crystal & space group & case & theory & result \\
\hline
Pt2CdSb & Fm-3m & (110) surface & r2SCAN+rVV10 & work function Φ 4.60 eV \\
tetragonal thallium indium telluride & I4/mcm, No. 140 & - & the study of doping limits (r2SCAN+rVV10, against HSE06's band edges) & CBM energy minus n-type Fermi-level pinning energy -0.25 eV; lowest Fermi level attainable by p-type doping, referenced to the VBM -0.58 eV \\
InAg₈As₇Se₁₆ & P-1, No. 2 & spin-unpolarized & r2SCANh & theoretical band gap 1.00 eV \\
α-dimagnesium tricarbide & - & P interstitial (Pᵢ) & the study of a defect in HSE06 (with r2SCAN's lattice and size correction) & donor ionisation energy EC − ED calculated with HSE06 1.35 eV; HSE06 acceptor ionisation energy of the defect, measured from the top of the valence band 1.13 eV; distance of the deepest charge transition level from the closer band edge, calculated with HSE06 1.13 eV \\
Zr₅N₂ & C2/c, No. 15 & - & GGA-PBEsol & rigidity modulus 75 GPa; elastic modulus (E) 194 GPa \\
ordered Mg₂.₅Cd₀.₀₆₂₅Zn₀.₄₃₇₅N₂ & Imm2, No. 44 & (010) face & r²SCAN & ionization energy 3.46 eV \\
Y2Co2Zn & Immm & - & r²SCAN & bulk modulus K 86 GPa \\
ZnCeCsTe₃ & Cmcm, No. 63 & - & r2SCAN+rVV10 & bulk modulus K 21 GPa \\